First-principles data

| formula | symmetry | system | functional | remark | result |
|---|---|---|---|---|---|
| ZnPd$_{2}$V | Fmmm, No. 69 | - | LDA | - | density of states within about 0.4 eV of the Fermi energy 0.893 states/eV per atom; max. atomic spin moment m$_{s}$ 1.467 μ_B |
| K$_{2}$N$_{2}$Cl | C2/m, No. 12 | - | vdW-DF3-opt2 | - | density of states within about 0.4 eV of the Fermi energy 0.482 states/eV per atom |
| LaRu2Si2N | I4/mmm | - | r2SCAN+rVV10+SOC | - | density of states within about 0.4 eV of the Fermi energy 0.325 states/eV per atom |
| IrRu$_{3}$Hf$_{2}$Y$_{2}$ | I4mm, No. 107 | - | PBEsol | - | density of states within about 0.4 eV of the Fermi energy 0.316 states/eV per atom; modulus of rigidity (Hill average) 76.26 GPa; VRH Young's modulus 198.8 GPa; highest zone-center phonon frequency of the computed cell 222.8 cm-1; ΔH$_{mix}$ relative to YHfIr$_{2}$ (P4/mmm) and YHfRu$_{2}$ (P4/mmm) -30.35 meV/atom; ν$_{H}$ 0.303 |
| CuAl$_{2}$Co | P4/mmm, No. 123 | - | LDA | - | density of states within about 0.4 eV of the Fermi energy 0.467 states/eV per atom; spin polarization near the Fermi level -2.06 %; max. atomic spin moment m$_{s}$ 0.247 μ_B |
| NbWRu6Si4 | I4/mmm | at 2 GPa | PBEsol | - | density of states within about 0.4 eV of the Fermi energy 0.497 states/eV per atom |
| Pt$_{3}$Se$_{6}$S$_{2}$ | P1, No. 1 | - | PBEsol | - | density of states within about 0.4 eV of the Fermi energy 0.470 states/eV per atom; modulus of rigidity (Hill average) 40.89 GPa; VRH Young's modulus 101.6 GPa; highest zone-center phonon frequency of the computed cell 313.0 cm-1; ν$_{H}$ 0.243; longitudinal wave velocity of the polycrystalline aggregate 3.693 km/s |
| Ni$_{2}$Co$_{2}$Fe$_{3}$Mn | C222, No. 21 | - | PBEsol | doubtful | density of states within about 0.4 eV of the Fermi energy 1.259 states/eV per atom; spin polarization near the Fermi level -18.97 %; modulus of rigidity (Hill average) 92.63 GPa; VRH Young's modulus 237.2 GPa; highest zone-center phonon frequency of the computed cell 308.7 cm-1; max. atomic spin moment m$_{s}$ 2.495 μ_B |
| Ti$_{6}$Zr$_{3}$CN$_{2}$ | C2/m, No. 12 | - | LDA | - | density of states within about 0.4 eV of the Fermi energy 0.716 states/eV per atom |
| PtCuPd$_{4}$Fe$_{2}$ | Cmmm, No. 65 | - | optB86b-vdW | - | density of states within about 0.4 eV of the Fermi energy 0.830 states/eV per atom; spin polarization near the Fermi level -41.27 %; max. atomic spin moment m$_{s}$ 3.180 μ_B |
| Ge5C | P21 | - | PBEsol | - | density of states within about 0.4 eV of the Fermi energy 0.332 states/eV per atom |
| Zr2HfNbSe8 | C2/m | - | rVV10 | - | density of states within about 0.4 eV of the Fermi energy 0.372 states/eV per atom; modulus of rigidity (Hill average) 23.89 GPa; VRH Young's modulus 59.06 GPa; highest zone-center phonon frequency of the computed cell 244.8 cm-1; ΔH$_{mix}$ relative to ZrNbSe$_{4}$ (P2/m) and ZrHfSe$_{4}$ (P2/m) 10.03 meV/atom; ν$_{H}$ 0.236 |
| Bi$_{2}$SnAu$_{2}$ | P2$_{1}$/m, No. 11 | - | PBEsol | - | density of states within about 0.4 eV of the Fermi energy 0.425 states/eV per atom |
| GdCoSi3 | Fmm2 | - | HSE06 | - | density of states within about 0.4 eV of the Fermi energy 0.235 states/eV per atom; spin polarization near the Fermi level 2.79 %; max. atomic spin moment m$_{s}$ 7.071 μ_B |
| Cu4Ni2Sn3Sb3 | R32 | +1% biaxial strain in the (11-20) plane | HISS | - | density of states within about 0.4 eV of the Fermi energy 0.312 states/eV per atom; E$_{strained}$ − E$_{unstrained}$ 1.403 meV/atom; average in-plane normal stress (+ tensile, − compressive) 1.216 GPa |
| PbSn$_{2}$Ta$_{9}$ | C2/m, No. 12 | -3.6% biaxial strain in the (100) plane | HSE03+SOC | - | density of states within about 0.4 eV of the Fermi energy 0.783 states/eV per atom; E$_{strained}$ − E$_{unstrained}$ 30.65 meV/atom; average in-plane normal stress (+ tensile, − compressive) -4.555 GPa |